Calculated properties

At the r2SCAN level, SrH2PbO2Br2 (Cm) shows a smallest interatomic separation of 0.966 Å.
According to r2SCAN, Ti4Ta2C5 (C2/m, no. 12) has a smallest interatomic separation of 2.067 Å.
According to PBEsol, ordered Bi2Se0.5Te2.5 (C2/m, no. 12) has a smallest interatomic separation of 2.891 Å.
According to r2SCAN, Fe2Pd8Sb (C2/m, no. 12) has a smallest interatomic separation of 2.556 Å.
At the r2SCAN level, Ru3Pt2Ag (Cm) shows a smallest interatomic separation of 2.574 Å.
According to PBEsol, Ti2V2C3 (C2/m) has a smallest interatomic separation of 1.991 Å.
At the HSE06 level, Ca2LaTaO6 (C2/m) shows a smallest interatomic separation of 1.988 Å.
According to HSE06, Cs2SrSn2S4 (C2/m, no. 12) has a smallest interatomic separation of 2.492 Å.
At the HSE06 level, CdSnZnO3 (P21/m, no. 11) shows a smallest interatomic separation of 1.973 Å.
According to r2SCAN, Ti6C3N2 (C2/m) has a smallest interatomic separation of 2.027 Å.
At the r2SCAN level, Rh3Sn4 (C2/m, no. 12) shows a smallest interatomic separation of 2.650 Å.
According to r2SCAN, Rh5Sn (C2/m, no. 12) has a smallest interatomic separation of 2.660 Å.